| compound | method | result |
|---|---|---|
| Fm-3m PbS (110) on a Fd-3m La2Zr2O7 (110) substrate | r²SCAN+rVV10 with HSE06 band edges | valence band step from the substrate to the film 2.22 eV |
| Pmn21 Ag3PS4 (010) on an I41/a CaWO4 (112) substrate | r²SCAN+rVV10 with HSE06 band edges | valence band step from the substrate to the film 2.62 eV; conduction band step from the substrate to the film -0.67 eV |
| I-42d CuInS2 (110) on a F-43m AlP (110) substrate | HSE06 hybrid DFT | valence band step from the substrate to the film 0.34 eV |
| Fm-3m BaO(100) on Fm-3m Ba2MgWO6(100) | r²SCAN+rVV10 with HSE06 band edges | valence band step from the substrate to the film 0.81 eV; conduction band step from the substrate to the film -0.25 eV |